DFT results

Compound, Case, Theory, Remark, Result
bond-breaking step that turns adsorbed CH3CH2CH3 into adsorbed CH3CH2CH2 plus hydrogen adatom on N/Ti-terminated TiN(100), -, harmonic transition-state theory on rev-vdW-DF2, this method missed its lab check on barriers, "log10 of the forward rate constant in s⁻¹ at 200 °C -2.7; log10 of the forward rate constant in s⁻¹ at 300 °C -0.2; log10 of the forward rate constant in s⁻¹ at 400 °C 1.6; log10 kb (s⁻¹ per site, unit coverages) at 300 °C 8.9; log10 of the reaction probability per incident gas molecule at 300 °C -12.8"
gaseous Cr(CO)2, name: dicarbonylchromium, ωB97M-V//ωB97X-D3(BJ), spin-contaminated; a ground state's spin is unsure; lacks the spin-orbit correction, energy of the optimised anion relative to the vertically formed anion -0.14 eV
gas-phase dissociation GaBr3(thf) → GaBr2(thf) + Br, thf: tetrahydrofuran, PBE0-D3(BJ)//ωB97X-D3(BJ), not checked against measurements, bond cleavage energy at 0 K 3.78 eV
RhCp(CO) adsorbed on Si-terminated MnP-type RhSi(011) (axes b < a < c), -, rev-vdW-DF2, -, q_ads (Bader) -0.25 e; ΔΦ upon adsorption (1 adsorbate per 1.58 nm²) -0.58 eV; highest harmonic vibrational frequency of the adsorbate 3159 1/cm
Si2N2O in non-crystalline form, "reaction Si-O + NH3 → Si-NH2 + H-O of one molecule with one Si-O bond, scission of a representative 1.64 Å bond, with 1 O and 3 N around the attacked silicon and 2 Si subtending 114° at the leaving oxygen", PBE0-D3(BJ) on r2SCAN+rVV10 geometries, "barely checked against measurements; a learned potential made the glass; other bonds change too; probably about 0.2 eV too low, to judge by coupled cluster on molecules; includes the molecule's move from another atom, where it may react more easily; the attacked bond doesn't fully break", energy barrier relative to the most stable pre-reaction complex at the bond 2.54 eV
a free-standing (011) film of 8 cation layers cut from non-polar orthorhombic (Pbcn) HfO2, "indexed on a 4.9 × 5.7 × 5.2 Å cell, bare", LDA on r2SCAN+rVV10 geometries, not checked against measurements, surface energy γ (mean of both faces) 1.88 J m⁻²; energy with respect to the bulk monoclinic (P21/c) phase 740.5 meV per cation; E_rel of the parent crystal (reference: bulk monoclinic P21/c) 184.9 meV per cation; absolute difference in E_vac between the top and bottom surfaces 0.00 eV
"individual Fe atom on free-standing graphene with a pore-6 defect (six atoms of one ring removed), its 6 edge atoms each decorated with a single H", -, rev-vdW-DF2 on r2SCAN+rVV10 geometries, the same calculation in r2SCAN+rVV10 missed its lab check; a lower path may be missing, "saddle-point energy for passing through, measured from the free-atom limit 0.17 eV; saddle-point energy for permeation through the sheet, relative to an adatom on the pristine sheet 0.72 eV"
reaction Co(tmeda)Cl2* → CoCl2* + tmeda* on Co(0001), tmeda: tetramethylethylenediamine, harmonic transition-state theory on rev-vdW-DF2, "this method missed its lab check on barriers; a lower path, on which other bonds change too, may exist; the barrier may be far too high, as the path may not begin at the reactant's lowest pose; it probably has a faster way to split; only an estimate, as no saddle converged", "log10 kb (s⁻¹ per site, unit coverages) at 300 °C 0.1; log10 of the reaction probability per incident gas molecule at 300 °C 0.0"
the reaction Ru(Me-amd)(CO)* → Ru(Me-amd)* + CO* on Ru/Si-terminated CsCl-type RuSi(110), "Me-amd: N,N'-dimethylacetamidinate", harmonic transition-state theory on RPBE//rev-vdW-DF2, -, "log10 of the forward rate constant in s⁻¹ at 200 °C 1.3; log10 of the forward rate constant in s⁻¹ at 300 °C 3.3; log10 of the forward rate constant in s⁻¹ at 400 °C 4.6; log10 kb (s⁻¹ per site, unit coverages) at 300 °C 3.7"
gas-phase addition of HI to MoO2Cl2 to form MoO(OH)Cl2I, -, transition-state theory with Eckart tunneling on r2SCAN-D4//ωB97X-D3(BJ), not checked against measurements; may be far slower at low pressure, log₁₀ of the rate coefficient in cm³ molecule⁻¹ s⁻¹ at 100 °C in the high-pressure limit -20.2; log₁₀ of the rate coefficient in cm³ molecule⁻¹ s⁻¹ at 200 °C in the high-pressure limit -18.9; log₁₀ of the rate coefficient in cm³ molecule⁻¹ s⁻¹ at 300 °C in the high-pressure limit -17.9; log₁₀ of the rate coefficient in cm³ molecule⁻¹ s⁻¹ at 400 °C in the high-pressure limit -17.2
Ge–Si oxidation reaction between HO2⁻ and the GeH2(SiH3)–SiH3 molecular cluster model of SiGe in aqueous solution, "multi-step oxidation in 1 M etchant, no added explicit water molecules", ωB97M-V/SMD//B3LYP-D4, "this method missed its lab check; with so few waters the separated reactants lie too high, so the etchant seems too reactive", "Gibbs energy change ΔG for forming the prereaction complex from the separated reactants at 25 °C 24.4 kJ/mol; ΔG_TS1 relative to the sum of the isolated reactants (Si–O bond making, T = 25 °C) 27.0 kJ/mol; free energy ΔG_int at 25 °C of the reaction intermediate prior to bond scission relative to the free reactants -19.8 kJ/mol; Gibbs energy of the second transition state relative to the separated reactants (Ge-O forms, Ge-Si breaks and O-O breaks, 25 °C) 13.2 kJ/mol; Gibbs energy ΔG of the post-reactive complex relative to the reactants at infinite separation (25 °C) -427.1 kJ/mol"
"CH2C(O)CHC(CH2)O* -> CH2CCHC(CH2)O* + O* on PtSi(011) with Si termination, in the b < a < c setting", -, harmonic transition-state theory on r2SCAN+rVV10//rev-vdW-DF2, "the same calculation in rev-vdW-DF2 missed its lab check on barriers; the surface itself rearranges; the barrier may be too low, as DFT didn't follow the whole path", "log10 kb (s⁻¹ per site, unit coverages) at 300 °C 3.8"
a (001) superlattice of rutile TiO2 and SnO2, "5 and 1 cation planes in turn, stress-free", DFT-PBEsol, not checked against measurements; the rutile cell can't hold a distortion that may lower it, energy above the phase-separated mixture of 0.833 rutile TiO2 and 0.167 rutile SnO2 48.9 meV per formula unit
"SiCl4 adsorbed on GaAs(110), with one OH on each top Ga and one H on each top As", "coverage 0.74 per nm², reacted: split into SiOHCl3 (with OH from the surface, unbound) and Cl (on Ga), 1 Si-Cl bond opened", HSE06-D3//r2SCAN+rVV10, "not checked against measurements; the surface is metastable, as it has a lower form; other products may be lower", reactive adsorption energy E_ads vs. gas-phase adsorbate (more negative = stronger binding) -2.02 eV
tetragonal (P42/nmc) HfO2 with Sc on 6.25% of the cation sites and compensating vacancies on 1.56% of the O sites, "clamped to the polar phase's (111) plane at -1% biaxial strain, in its own lowest orientation, one quasi-random Hf30Sc2O63 cell", DFT-PBEsol, "the same calculation in r2SCAN+rVV10 missed its lab check; the tetragonal cell is distorted, and is tetragonal only on average", "mean static relative permittivity at constant strain 33.2; static εzz at fixed strain, z along the film normal and the fourfold axis at about 55° to z 33.0; smallest principal static relative permittivity, strain-clamped 20.8; intermediate principal static dielectric constant at constant strain 36.6; largest principal static relative permittivity ε^S 42.3"
bare Mo(110), "reaction FC6H4NH2 → C6H5FN* + H* (by C-H scission), 1.12 nm² cell, gas at 10 Pa", transition-state theory on optB88-vdW//r2SCAN+rVV10, r2SCAN+rVV10 missed its lab check on sticking probabilities; with estimated vibrations, "log10 of the first-order rate constant for reaction of the adsorbed species, in s⁻¹, at 250 °C 6.0"